Compound; Symmetry; Case; Theory; Remark; Result; lab value
FeCoB8; P-4m2; -; r2SCAN meta-GGA; -; volume 6.7 Å³/atom; -
Ge7 Hf6 Pt7 Sc1; Imm2; neutral vacant Hf site (Va_Hf), Hf-rich; r2SCAN meta-GGA; -; formation energy 4.49 eV; -
SrAl2Ge2; P-3m1; -; r2SCAN meta-GGA; -; "density 4.12 g/cm³; energy above competing phases -121 meV/atom; cohesive energy 3.84 eV/atom; states at Fermi level 0.05 per eV per atom"; -
As1 Ge1 O7 Sb1; P2₁; -; r2SCAN+rVV10; -; calculated least direct gap 3.10 eV; -
KCoO2; P4/nmm; -; r2SCAN+U; -; "density 3.78 g/cm³; energy above competing phases -32 meV/atom"; density 3.65 g/cm³ (tetragonal, powder, directly measured, not X-ray density)
B2 Fe1 Mo1 O6; R3̄; -; r2SCAN+U; -; volume 9.6 Å³/atom; -
SrLaMgFeO6; R3; neutral O vacancy, O-rich; r2SCAN+rVV10; -; formation energy 2.35 eV; -
Al3 As2 Li1 S2; Pmc2₁; (0 1 0) facet, against: water; r2SCAN+rVV10; -; "semilocal ionisation energy 5.02 eV; semilocal electron affinity 2.77 eV"; -
In1 La1 S4 Sr1; Pnma; -; r2SCAN meta-GGA; -; bulk modulus 60 GPa; -
F7 Ga1 Pb1; P2₁; -; HSE06 hybrid DFT; -; calculated least direct gap 3.29 eV; -
K1 Nd1 Te2; R3̄m; -; an optimally tuned hybrid (PBE-based); 4f levels left out; "calculated excess of the least direct gap over the band gap, by the optimally tuned hybrid 0.85 eV; tuned share of exact exchange at short range 37.3 %; spread of the Wannier function that it's tuned on 3.33 Å²"; -
NbReO6; P-1; -; r2SCAN+rVV10; -; "density 6.33 g/cm³; energy above competing phases 72 meV/atom; cohesive energy 6.13 eV/atom"; -